Computed values

We ran GGA-PBEsol on rhombohedral Ga2NiCo4Ag in R-3m and found that its E_f is 0.02 eV/atom.